Calculated properties

With PET-OMat-S (machine-learned potential), we obtain for a neutral Si vacancy (V_{Si}) (site 4 of 9) in Ge7Si9 (Cm, No. 8) (Ge-rich limit, 48-atom supercell) a formation energy of 3.45 eV. Calculations on a neutral H interstitial in LiTcF6 (Fm-3m) (32-atom cell, from the pure elements) with DFT-r2SCAN (remark: doubtful: a missing or small moment may come from starting with too little spin, or none) yield a formation energy of 3.07 eV. Calculations on a neutral Si-on-Ge antisite (site 1 of 2) in PdCo7Si2Ge2 (Pm) (24-atom cell, from the pure elements) with PET-OMat-S (machine-learned potential) yield a formation energy of -0.84 eV. With DFT-HSE06, we obtain for a neutral Sb vacancy (site 1 of 3) in Y6AsSb5 (C2/m) (36-atom cell, from the pure elements) (remark: doubtful: it includes the strain energy of another functional's geometry) a formation energy of 3.30 eV.